hexagonal La₂O₃, F_O–Va_O pair, charge -1, spin 1, on the O site with 6 La at a mean 2.73 Å and the O site with 4 La at a mean 2.39 Å, about Cs symmetry, nucleus: F with 6 La at 2.67 to 2.95 Å and 3 O at 2.96 to 3.06 Å, part of the defect, 4.91 Å from the atom with the most spin | hybrid DFT (HSE06) (remark: in a test radical the isotropic part was over 25% off the all-electron value) | Fermi contact hyperfine constant for ¹⁹F 37.0 MHz | ¹⁹F dipolar hyperfine coupling T (A∥ = A_iso + 2T) 5.87 MHz
monoclinic ZrO2 [P21/c], C on O's site next to F on O's site, charge 0, spin 1/2, on the O site with 4 Zr at a mean 2.21 Å and the O site with 3 Zr at a mean 2.09 Å, about C1 symmetry, nucleus: F with 3 Zr at 2.12 to 2.35 Å, part of the defect, 2.64 Å from the atom with the most spin | r2SCAN on HSE06 geometries (remark: this charge is never the stable one; in a test radical the isotropic part was over 25% off the all-electron value) | Fermi contact hyperfine constant for ¹⁹F -12.6 MHz | ¹⁹F dipolar hyperfine coupling T (A∥ = A_iso + 2T) 3.95 MHz